optB88-vdW//rev-vdW-DF2 predicts that Mo(NH$_2$)Br$_3$ bound to the (001) face of β-Mo$_2$N terminated by both molybdenum and nitrogen (remark: the same calculation in rev-vdW-DF2 missed its lab check) has a formation energy ΔE$_f$ with respect to solid molybdenum and gaseous HBr, NH$_3$ and H$_2$ of -6.50 eV. optB88-vdW//rev-vdW-DF2 gives adsorbed cyclo[C(CCH$_3$)CCHCHCH] on the Si-terminated NiSi$_2$(111) surface (remark: the same calculation in rev-vdW-DF2 missed its lab check) a formation energy relative to CH$_4$(g) and H$_2$(g) of 7.59 eV. RPBE//rev-vdW-DF2 predicts that CHCHCHCHC/Ir(111) (remark: the same calculation in rev-vdW-DF2 missed its lab check) has a formation energy relative to CH$_4$(g) and H$_2$(g) of 5.92 eV. rev-vdW-DF2 gives atomic H adsorbed on Mo(110) precovered with 1.1 C6H6 per nm² (1.75 nm² cell) (remark: this method missed its lab check on clean surfaces) an E$_{form}$ (ref. H$_2$(g)) of -0.73 eV. optB88-vdW//rev-vdW-DF2 predicts that Al(CH3CH(CH2)CH3)3I adsorbed on Al/Sc-terminated Al3Sc(111) (remark: the same calculation in rev-vdW-DF2 missed its lab check; an adsorbate has partly split) has a formation energy ΔE$_f$ with respect to solid aluminum and gaseous CH$_4$, HI and H$_2$ of 4.25 eV. DD-PBE0 gives N on O's site in amorphous Ga-Zn oxide (Ga:Zn = 1:5) (at an O site originally bonded to Ga at 1.82 Å, Ga at 1.84 Å, Zn at 1.98 Å, Fermi level at the conduction band minimum, against ½N2 and ½O2) (remark: a learned potential made the glass; not checked against measurements, and a related check on crystals missed; one site in one model) a ΔE$_f$ (charge +1) of 7.62 eV and a ΔE$_f$ (charge -1) of 3.06 eV. r2SCAN+rVV10//rev-vdW-DF2 predicts that CH$_3$CHC(O)CHC/Ru(0001) (remark: the same calculation in rev-vdW-DF2 missed its lab check) has an energy of formation from CH$_4$(g), H$_2$O(g) and H$_2$(g) of 4.26 eV. RPBE//rev-vdW-DF2 gives CH$_2$NCHC(CH$_2$)O/Cu(111) (remark: the same calculation in rev-vdW-DF2 missed its lab check) a formation energy with CH$_4$(g), NH$_3$(g), H$_2$O(g) and H$_2$(g) as reference species of 8.05 eV. hybrid DFT (HSE06) gives V_Si near the HfO$_2$/Si(001) interface (3.1 Å into the Si from interface 1, the upper (001) face of Si against HfO2, at a site bonded to 4 Si, Fermi level at the VBM of Si, against Si) (remark: one site in one model; includes a wider rearrangement of the stack; not checked against measurements) a ΔE$_f$, charge state 0 of 3.37 eV. DD-PBE0 predicts that interstitial O in amorphous InGaZnO4 of low density (5.53 g/cm³) (at a site where it rests at charge 0 as a peroxide ion, with O bonded to Ga at 1.87 Å, Zn at 1.95 Å, and O bonded to Zn at 1.96 Å, Zn at 2.19 Å, Fermi level at the conduction band minimum, against ½O2) (remark: a learned potential made the glass; not checked against measurements, and a related check on crystals missed; a single hole may be bound too weakly; one site in one model) has a ΔE$_f$ (charge -1) of -0.53 eV. r2SCAN+rVV10//rev-vdW-DF2 gives Me-amd adsorbed on Ni/Si-terminated NiSi(010) (axes b < a < c) (Me-amd: N,N'-dimethylacetamidinate) (remark: the same calculation in rev-vdW-DF2 missed its lab check) an energy of formation from CH$_4$(g), NH$_3$(g) and H$_2$(g) of 2.44 eV. DFT (r2SCAN) predicts that a neutral Ta vacancy in Ta$_2$C (P-3m1, trigonal) (remark: not checked against measurements) has an E$_f$ (bulk Ta reference) of 5.46 eV. RPBE//rev-vdW-DF2 gives SiH$_2$Cl_ad on the Si termination of tetragonal MoSi$_2$(112) already bearing O adatoms at an areal density of 12.1 nm⁻² (surface cell area 1.24 nm²) (remark: the same calculation in rev-vdW-DF2 missed its lab check on clean surfaces; the surface itself rearranges; the layer has a lower arrangement that the search missed; may include a further rebuilding of the surface) an energy of formation from SiH$_4$(g), HCl(g) and H$_2$(g) of -0.33 eV. DD-PBE0 gives N_O in amorphous In-Ga-Zn-O (In:Ga:Zn = 5:1:3) (O site, original bond lengths 1.88 Å (Ga) and 2.16, 2.18, 2.23 Å (In), Fermi energy at the CBM, relative to ½N$_2$ and ½O$_2$) (remark: a learned potential made the glass; not checked against measurements, and a related check on crystals missed; a single hole may be bound too weakly; one site in one model) a ΔE$_f$ (charge 0) of 5.15 eV. rev-vdW-DF2 predicts that BHOC(CF3)(CHC(CF3)(O)) adsorbed on Rh(111) (remark: this method missed its lab check) has a formation energy w.r.t. BH$_3$(g), H$_2$O(g), CH$_4$(g), HF(g) and H$_2$(g) of 5.65 eV. RPBE on r2SCAN geometries predicts that a neutral Al vacancy in NiAl (Pm-3m, cubic) (Δμ$_i$ ≤ 0 and vacancy E$_f$ ≥ 0 as the only bounds on the rich limits, no limits from other compounds) (remark: not checked against measurements; the vacancy reconstructs) has a formation energy under Ni-rich conditions of 0.81 eV and a formation energy under Al-rich conditions of 1.86 eV. hybrid DFT (HSE06) gives an O vacancy near the interface of SiO$_2$-on-Si(001) (structure model 3) (in a-SiO$_2$ 5.6 Å from interface 1, at a site bound to 2 Si, Fermi energy at the Si valence-band edge, against the isolated O$_2$ molecule) (remark: one site in one model; not checked against measurements) a ΔE$_f$, charge state +2 of 7.49 eV and a ΔE$_f$, charge state 0 of 5.88 eV. rev-vdW-DF2 gives adsorbed CHNH$_2$ on the Ru/Si-terminated (110) surface of CsCl-type RuSi (remark: this method missed its lab check) an energy of formation from CH$_4$(g), NH$_3$(g) and H$_2$(g) of 1.19 eV. RPBE//rev-vdW-DF2 predicts that NbHCp2 adsorbed on Si-terminated NbSi2(10-12) (remark: the same calculation in rev-vdW-DF2 missed its lab check) has a formation energy w.r.t. Nb(s) + CH$_4$(g) + H$_2$(g) of 11.79 eV. DD-PBE0 predicts that F_O in amorphous In-Ga-Zn-O (In:Ga:Zn = 4:1:1) (O site, original bond lengths 2.07 Å (Ga) and 2.18, 2.19, 2.20 Å (In), Fermi energy at the CBM, relative to ½F$_2$ and ½O$_2$) (remark: a learned potential made the glass; not checked against measurements; one site in one model) has a ΔE$_f$ (charge +1) of -1.26 eV and a ΔE$_f$ (charge -1) of 1.64 eV. HISS predicts that O_i defect in amorphous In-Ga-Zn oxide, cation ratio In:Ga:Zn = 3:2:1 (at a site where it rests at charge 0 as a peroxide ion, with O bonded to Ga at 1.89 Å, Ga at 2.06 Å, and O bonded to Ga at 2.08 Å, In at 2.15 Å, In at 2.34 Å, Fermi level at the conduction band minimum, against ½O2) (remark: a learned potential made the glass; not checked against measurements, and a related check on crystals missed; one site in one model) has a ΔE$_f$ (charge 0) of 0.86 eV and a ΔE$_f$ (charge -2) of -1.40 eV. optB88-vdW//rev-vdW-DF2 gives CH$_2$NH$_2$/Ni(111) (remark: the same calculation in rev-vdW-DF2 missed its lab check) an energy of formation from CH$_4$(g), NH$_3$(g) and H$_2$(g) of 0.50 eV. rev-vdW-DF2 gives SiClI$_2$ adspecies on the Si termination of CoSi$_2$(111) (remark: this method missed its lab check) a formation energy with HCl(g), SiH$_4$(g), HI(g) and H$_2$(g) as reference species of -3.47 eV. hybrid DFT (HSE06) predicts that Cl_i defect in amorphous In-Ga-Zn oxide, cation ratio In:Ga:Zn = 2:2:1 (at a site where it rests at charge -1 as a chloride ion, with Cl bonded to In at 2.42 Å, In at 2.58 Å, Zn at 2.62 Å, In at 2.64 Å, Fermi level at the conduction band minimum, against ½Cl2) (remark: a learned potential made the glass; not checked against measurements; one site in one model) has a ΔE$_f$ (charge -1) of 0.36 eV.